Computed values

Task: estimate the DFT (r2SCAN) result for neutral antisite Ir on the W sublattice in orthorhombic NbWIr2 intermetallic (Pmmm) (32-atom supercell).
Answer: average outward displacement of the defect's nearest neighbors -0.015 angstrom and max. displacement of host atoms 0.039 angstrom

Q: What does DFT (r2SCAN) give for substitutional Co on the W site in hP12-B2W (on 1 of 16 sublattice sites)?
A: The density of states N(E) averaged over approximately EF ± 0.4 eV is 0.279 states/eV per atom.

Q: What does DFT (r2SCAN) give for orthorhombic CsRbPdS2 (cesium rubidium palladium sulfide) (Imm2)?
A: The lattice parameter a is 3.687 angstrom, the lattice parameter b is 7.491 angstrom and the cell length c is 10.16 angstrom.

Q: What does DFT (PBEsol) give for substitutional Hf on the vanadium site (site 2 of 4) in triclinic V3S5 (vanadium sulfide) (P-1) (on 1 of 12 sublattice sites)?
A: The density of states N(E) averaged over approximately EF ± 0.4 eV is 0.598 states/eV per atom, the electron spin polarization in an energy window around EF is 12.58 %, the total spin magnetic moment of the cell is 3.03 μB and the largest local magnetic moment (spin contribution) is 1.424 μB.